Simulation summary

According to PET-MAD-S 1.6 (machine-learned potential), Li2SrCdSb2 in Pmc21 (remark: without LO-TO splitting) has a highest optical phonon frequency at Γ of 333 1/cm.
At the MEAM (force field) level, CoCu3 in Cmmm (remark: without LO-TO splitting) shows a highest optical phonon frequency at Γ of 232 1/cm.
According to DFT-PBEsol, Sm-type lithium (under uniaxial strain of -1% in the [0001] direction) (remark: without LO-TO splitting) has a highest optical phonon frequency at Γ of 291 1/cm.
At the DFT-PBE level, ordered W0.5Mo0.5N in Pmm2 (remark: without LO-TO splitting) shows a highest optical phonon frequency at Γ of 565 1/cm.